Simulation summary

rev-vdW-DF2 predicts that the surface reaction Al(CH3)2(ads) + MoBr4(ads) → Al(CH3)2Br(ads) + MoBr3(ads) on Mo(110) (remark: this method missed its lab check; only an estimate, as no saddle converged; a reactant or product has no intact minimum) has an ETS − EIS, with the reactants adsorbed separately as the initial state of 0.79 eV. RPBE//rev-vdW-DF2 gives the reaction CH3C(C)C(CH2)CH3* + O* → CH3C(CH2)C(C)CH2* + OH* on the Ru(10-15) surface an ETS − EIS, with the reactants adsorbed separately as the initial state of 1.28 eV. r2SCAN+rVV10//rev-vdW-DF2 gives the reaction Ir(CH2CHCH2)2* + O* → Ir(CH2CHCH2)(CH2CCH2)* + OH* on the Ir(211) surface (remark: the same calculation in rev-vdW-DF2 missed its lab check) an ETS − EIS, with the reactants adsorbed separately as the initial state of 1.76 eV.